Task: estimate the B2GP-PLYP-D3(BJ)//ωB97X-D3(BJ) result for dissociative ionization of gaseous MoI by electron impact to form Mo⁺ + I + 2 e⁻ (remark: not checked against measurements; includes a large, rough spin-orbit shift).
Answer: thermochemical reaction threshold ΔE(0 K) 9.71 eV

Q: What does rev-vdW-DF2 give for the reaction cyclo[CCHCHCHCH]* → cyclo[CCCHCHCH]* + H* on Al/Rh-terminated RhAl(110) (remark: this method missed its lab check)?
A: The intrinsic activation energy of the surface step, from the adsorbed reactant is 0.58 eV.

Task: estimate the HSE06 (partly with r2SCAN force constants) + T-matrix and Boltzmann transport result for a Na-for-Ga substitution (NaGa) in zinc-blende GaP (space group F-43m) (defect charge -2, carrier-phonon scattering not included) (remark: the same calculation in r2SCAN missed its lab check on dopants that give free carriers; the defect's scattering is probably a little low).
Answer: concentration of defects at which the phonon thermal conductivity at 300 K falls by 10% 1e+18 cm^-3 and concentration of defects at which the phonon thermal conductivity at 300 K falls by 50% 2.4e+19 cm^-3

Q: What does PBE0-D3(BJ)/SMD//B3LYP-D4 with no outer waters and a literature proton hydration energy give for the aqueous half-reaction [MoO3F(OH)]²⁻ + H2O + e⁻ ⇌ [MoO2F(OH)3]³⁻ (remark: the same calculation in ωB97M-V/SMD missed its lab check; the method's mean absolute error on like measurements is 0.38 V)?
A: The E⁰ vs. standard hydrogen electrode is -2.03 V.

Q: What does ωB97M-V/SMD//B3LYP-D4 give for the second transition state in the aqueous cleavage of the B-O bond of B(OH)2-OPO(OH)2 (a cluster model of borophosphosilicate glass) by HF with H3O⁺ (3 further explicit waters, etchant at 1 mol/L, its parts already together, associative path; at this point: B-O breaks)?
A: The bond order (Wiberg) of the B–O linkage to the departing fragment is 0.28, the IAO atomic charge at the B centre is 1.01 e and the IAO charge on the leaving O is -0.96 e.

Q: What does RPA@r2SCAN on r2SCAN+rVV10 geometries give for layered hexagonal AlN with buckling suppressed by constraint (pinned to the wurtzite polymorph's (0001) surface mesh, biaxial in-plane strain of +2%) (remark: not checked against measurements)?
A: The relative energy with respect to the wurtzite film is 287.3 meV per formula unit.

Q: What does r2SCAN+rVV10 give for Lu-doped wurtzite Al0.83Sc0.17N with Lu on 8.33% of cation sites (zero stress, one Al36Sc8Lu4N48 special quasirandom structure (SQS))?
A: The ECN of N is 3.8 and the average length of bonds to N is 1.935 Å.

Task: estimate the transition-state theory on optB88-vdW//r2SCAN+rVV10 result for bis(cyclopentadienyl)dimethylhafnium adsorbed on a full inhibitor layer of (dimethylamino)trimethylsilane (bound by SiMe3(NMe2) → SiC5H14N* + ½ H2; 2.0 per nm²) on bare W(110) surface (1.48 nm² surface unit cell) (remark: not checked against measurements; with estimated vibrations).
Answer: Arrhenius desorption activation energy of the intact molecule at 250 °C 0.70 eV, log10 of the rate constant for non-dissociative desorption in s⁻¹ at 150 °C 9.4, log10 of the rate constant for non-dissociative desorption in s⁻¹ at 250 °C 11.0 and log10 of the rate constant for non-dissociative desorption in s⁻¹ at 350 °C 12.1

Q: What does ωB97M-V/SMD//B3LYP-D4 with no outer waters give for aqueous [Co(NH3)2(OH)(H2O)3]⁺ (octahedral, quartet)?
A: The IAO charge on Co is 1.37 e, the average ammine ligand charge (IAO) is 0.11 e, the hydroxide ligand IAO charge is -0.80 e, the mean net charge per inner-sphere water molecule in the intrinsic atomic orbital basis is 0.07 e, the highest IAO charge on any H atom is 0.427 e and the atomic spin population of cobalt is 2.76.

Task: estimate the HSE06 on r2SCAN+rVV10 geometries result for ZrO2 in the monoclinic P21/c structure, Ge content 6.25% of cation sites, uncompensated oxygen-vacancy content 3.12% of oxygen sites (zero stress, one Zr30Ge2O62 special quasirandom structure (SQS)) (remark: not checked against measurements).
Answer: calculated Eg (counting any defect levels) 3.22 eV

Task: estimate the r2SCAN result for the vacancy-C pair (VO–CO) in baddeleyite (ZrO2) (charge state -2, at the O site coordinated by 4 Zr at 2.15–2.27 Å) (remark: such values missed their lab check).
Answer: O 1s EB(defective) − EB(pristine) in the initial-state picture for an atom 2.8 Å from the defect centre -0.33 eV, initial-state O 1s BE shift vs. pristine bulk (one atom at 2.9 Å from the defect center, lower-valued of 2 distinct environments there) -0.58 eV, initial-state ΔEB(O 1s) w.r.t. perfect crystal (one atom at r = 2.9 Å from defect center, higher-valued of 2 site types at this r) -0.28 eV, initial-state O 1s BE shift vs. pristine bulk (one atom at 3.0 Å from the defect center, lower-valued of 2 distinct environments there) -0.37 eV, initial-state ΔEB(O 1s) w.r.t. perfect crystal (one atom at r = 3.0 Å from defect center, higher-valued of 2 site types at this r) -0.17 eV and O 1s EB(defective) − EB(pristine) in the initial-state picture for an atom 3.2 Å from the defect centre -0.39 eV

Task: estimate the r2SCAN on r2SCAN+rVV10 geometries result for 2H-MoTe2 (P63/mmc) doped on the Mo site to Ta/(Ta + Mo) = 12.5% (1.6×10²¹ cm⁻³) (periodically doped bulk layered solid, neutral dopants, cell held at the pristine r2SCAN+rVV10 size and shape, no spin-orbit interaction) (remark: the same calculation in HSE06 missed its lab check).
Answer: optical mass for E ∥ c in the rigid-band model of the undoped crystal at matched hole density 2.82 m_0 and optical mass m*_opt normal to c (undoped host, rigid bands, same hole concentration) 1.14 m_0

Q: What does rev-vdW-DF2 give for the decomposition of surface-bound Si3H8 to surface-bound SiH3SiH2 and SiH3 on silicon-terminated TaSi2(10-12) (remark: not checked against measurements)?
A: The ΔrE for separately adsorbed species is -1.30 eV.

Q: What does DD-PBE0 give for O at an interstitial site in amorphous In-Ga-Zn oxide (In:Ga:Zn = 3:2:1 at. ratio) (at a site where it rests at charge 0 as a peroxide ion, with O bonded to Ga at 1.89 Å, Ga at 2.06 Å, and O bonded to Ga at 2.08 Å, In at 2.15 Å, In at 2.34 Å, Fermi level at the conduction band minimum, against ½O2) (remark: a learned potential made the glass; not checked against measurements, and a related check on crystals missed; a single hole may be bound too weakly; one site in one model)?
A: The energy of formation for charge state -1 is 0.14 eV.

Q: What does r2SCAN ΔSCF give for the H-Ge pair (H_i–Ge_Al) in α-Al2O3 (charge 0, atom: O with 3 Al at 1.89 to 1.98 Å and 1 Ge at 2.04 Å, 2.0 Å from the defect) (remark: such values missed their lab check)?
A: The O 1s XPS chemical shift relative to the defect-free host is 0.10 eV, the initial-state component of the oxygen 1s XPS chemical shift, referenced to the defect-free host is 0.49 eV and the ΔEB(O 1s) due to final-state effects (vs. the pristine host) is -0.39 eV.

Task: estimate the RPBE ΔSCF on r2SCAN+rVV10 geometries result for a Ga atom (in C4H10Ga; bonded to 2 C, and to 3 Co of the surface) of reacted GaEt3 (split into C4H10Ga (on Co) and C2H5 (on Co)) on bare Co(0001) (coverage 1.19 per nm²) (remark: its lab check passed, but had no case like this; its calibration, in a metal, may not carry over; other products may be lower).
Answer: Ga 2p3/2 BE (vs. EF, one-point calibration to experiment) 1116.01 eV

Q: What does r2SCAN+rVV10 give for Cd_W defect in a free-standing 2H-WSe2 monolayer (remark: such values missed their lab check)?
A: The (1+/0) defect level above the top of the valence band is 0.06 eV, the donor ionization energy (1+/0) is 1.65 eV, the vacuum-referenced (+1/0) charge transition level is -5.29 eV, the acceptor ionization energy (0/1-) is 0.87 eV, the (0/1-) defect level below the bottom of the conduction band is 0.83 eV and the vacuum-referenced (0/-1) charge transition level is -4.47 eV.

Q: What does rev-vdW-DF2 give for the dissociation of adsorbed BH2 into adsorbed BH and H on Rh(211) (remark: not checked against measurements)?
A: The ΔrE for separately adsorbed species is -0.38 eV.

Task: estimate the ωB97M-V/C-PCM//B3LYP-D4 result for the aqueous cleavage of the Si-O bond of Si(OSiH3)2(OH)-OSiH3 (a cluster model of SiO2) by F⁻ (3 further explicit waters, etchant at 1 mol/L, associative path) (remark: this method missed its lab check).
Answer: free energy of activation ΔG_act (25 °C, max. rise from reactants or any prior minimum) 66.9 kJ/mol and log10(k_Eyring/s⁻¹) per bond at 25 °C with 1 mol/L etchant 1.1

Task: estimate the PBEsol ΔSCF on HSE06 geometries result for a Zr atom (bonded to 7 O at 2.09 to 2.64 Å and 1 H at 2.15 Å; bonded to the added H; 3.6 Å into the orthorhombic Hf0.5Zr0.5O2 from the interface) at interstitial H (charge -1; 4.1 Å into the orthorhombic Hf0.5Zr0.5O2 from the interface) in a stack of o-Hf0.5Zr0.5O2(100) on a-SiO2 (remark: atoms' shifts narrowly missed their lab check; one small model of the interface; the alloy is an ordered stand-in).
Answer: core-level Zr 3d binding-energy shift (relative to the mean line inside the orthorhombic Hf0.5Zr0.5O2 without the defect) -0.24 eV, initial-state part of the Zr 3d shift (relative to the mean line inside the orthorhombic Hf0.5Zr0.5O2 without the defect) -0.14 eV and final-state contribution to the Zr 3d core-level shift relative to the average line inside defect-free orthorhombic Hf0.5Zr0.5O2 -0.10 eV

Task: estimate the rev-vdW-DF2 result for the Si(CH3)2(OC(CH3)(CHC(CH3)(O))) adsorbate on the (0001) surface of ruthenium.
Answer: shortest adsorbate-to-substrate O–Ru bond distance 2.04 Å, shortest adsorbate-to-substrate C–Ru bond distance 2.20 Å, shortest adsorbate-to-substrate Si–Ru bond distance 2.38 Å, maximum C–C bond distance in the adsorbate 1.52 Å, maximum C-O bond length within the adsorbate 1.46 Å and adsorbate O–Si bond length 1.76 Å

Task: estimate the DD-r2SCAN result for V_Si-mediated Se_Si diffusion in 4H-SiC (path: the lowest for long-range travel within one plane, charge +1) (remark: a rival form or path lies close; the supercell may bias an open shell's anisotropy; not checked against measurements).
Answer: slope of migration energy vs. tensile biaxial strain in the (001) plane -342 meV/%, (∂Em/∂ε)_min over orientations, uniaxial stress along [100], tension positive -193 meV/% and max. dE_m/dε over orientations (uniaxial stress ∥ [100], tensile ε > 0) -31 meV/%

Q: What does scalar-relativistic PBE0 give for the isolated neutral S–Au diatomic system (most stable electronic state found, E = 0 for the dissociated atoms) (remark: not checked against measurements)?
A: The interatomic potential at 0.7 Å is 589.8 eV, the interatomic potential at 0.8 Å is 357.0 eV, the interatomic potential at 0.9 Å is 217.2 eV, the interatomic potential at 1 Å is 133.3 eV, the interatomic potential at 1.1 Å is 82.48 eV and the interatomic potential at 1.2 Å is 51.24 eV.

Q: What does r2SCAN+rVV10 give for Ti:Hf0.5Zr0.5O2 in the antipolar Pbca phase, 6.25 cation% Ti (coherent with the (001) plane of the polar phase at -3% biaxial strain, in its own most stable orientation, one SQS supercell (Hf15Zr15Ti2O64))?
A: The average volume per cation is 32.57 Å³ and the half the trace of the in-plane stress tensor (tensile positive) is -3.3 GPa.

Q: What does HSE06 give for interstitial H near the interface of Si0.5Ge0.5 on Si(001) with the Si0.5Ge0.5 coherently strained (0.0 Å into the Si from interface 1, bonded to 1 Ge + 1 Si at charge +1, bonded to 1 Si at charge -1) (remark: one site in one model; this method missed its lab check)?
A: The effective electron correlation energy, U_eff, of the defect in charge state 0 is -0.48 eV.

Task: estimate the a mean-field microkinetic model on r2SCAN+rVV10//rev-vdW-DF2 (worse than guessing on published processes) result for thermal atomic layer deposition of Mo on the (110) face of molybdenum from bis(η6-ethylbenzene)molybdenum(0) and then O2 (doses: 10 Pa for 2 s then 100 Pa for 10 s, with 5 s purges, PhEt: ethylbenzene) (remark: this model missed its lab check; the model has no sink for the precursor's carbon, so any that stays limits growth; saturation is unsure, as dense layers rebuild the surface; self-limited growth, with solid MoO2 favoured).
Answer: net growth per cycle of molybdenum at a deposition temperature of 400 °C 1.0 atoms/nm²

Task: estimate the PW6B95-D3(BJ)//ωB97X-D3(BJ) result for an intermediate of the gas-phase ligand exchange Cu(dmap)2 + BH3 → CuH(dmap) + BH2OCH(CH2N(CH3)2)(CH3) (doublet, with both the old and the new bonds; dmap: 1-dimethylamino-2-propoxide) (remark: not checked against measurements).
Answer: 298 K enthalpy referenced to the isolated reactants -150.5 kJ/mol

Q: What does transition-state theory on r2SCAN+rVV10 give for tetrakis(dimethylamido)hafnium adsorbed on a full inhibitor layer of butanethiol (bound by BuSH + OH* → C4H9S* + H2O; 2.7 per nm²) on amorphous TiO2 film surface with an areal OH density of 4.1/nm² (1.46 nm² surface unit cell) (remark: not checked against measurements; one patch of a glass that a learned potential made; with estimated vibrations)?
A: The Arrhenius desorption activation energy of the intact molecule at 250 °C is 1.84 eV, the log10 of the frequency factor for molecular desorption in s⁻¹ at 250 °C is 23.0, the log10 of the rate constant for non-dissociative desorption in s⁻¹ at 150 °C is 1.1, the log10 of the rate constant for non-dissociative desorption in s⁻¹ at 250 °C is 5.3 and the log10 of the rate constant for non-dissociative desorption in s⁻¹ at 350 °C is 8.1.

Q: What does HSE06 on r2SCAN geometries give for a Ga atom (bonded to 4 O at 1.84 to 1.88 Å) in a-In–Ga–Zn–O with cation ratio In:Ga:Zn = 5:1:3 (melt-quench model no. 4, without defects) (remark: such values missed their lab check; a learned potential made the glass)?
A: The C_Q(⁷¹Ga) is 19.3 MHz.

Task: estimate the one-shot HSE06 on r2SCAN+rVV10 orbitals and geometries result for a t-Hf0.5Zr0.5O2 (112) slab in vacuum (P42/nmc, 8 cation layers) (Miller indices referred to a 3.6 × 3.6 × 5.2 Å cell, alternating Hf and Zr planes, 1 HF adsorbed per 37 Å² cell on each surface) (remark: not checked against measurements; it may have no barrier to the lower form; rough, as the bare film leaves this phase; only metastable).
Answer: [E(slab + n HF) − E(bare slab) − n E(HF)]/n -2.397 eV

Q: What does ωB97M-V//ωB97X-D3(BJ) give for the gas-phase dissociation InMe(NMe2)⁺ → In(NMe2)⁺ + CH3 (remark: not checked against measurements)?
A: The reaction energy for dissociation at 0 K is 1.58 eV.

Task: estimate the r2SCAN+rVV10 result for 1,3-diisopropyltriazene adsorbed on bare Cu(111) (molecular adsorption, coverage 0.67 nm⁻²).
Answer: net QTAIM charge of the adsorbate 0.03 e and adsorbate-induced work-function shift, Δφ -0.88 eV